Computed values

Crystal  Symmetry  Case  Theory  Remark  Mean electron mass [m_e]  experiment
tetragonal WO3  No. 130  +0.75% strain applied along the [001] axis  WC  -  0.25  unstrained WO3 (P21/c): electron mass = 0.9 m_e (298 K, approximate value)
C20H16Br2  No. 2  (001) in-plane biaxial strain of +0.75%  rVV10  doubtful  1.62  -
Ga3AlP2SbAs  No. 1  under an applied pressure of 2 GPa  r2SCAN  -  0.17  -
W3Se3S2Te  No. 8  +6.75% shear deformation between [100] and [010]  PBEsol  -  0.61  -
ZnNbVO6  No. 8  -2% strain applied along the [100] axis  LDA  doubtful  2.83  -
GeHBr3  No. 173  -  GLLB-SC  -  0.99  -
C13H10N4O5  C2  +3% biaxial strain in the (010) plane  HISS  -  3.71  -
CdAlBSnO6  R3  -  r2SCAN  -  0.38  -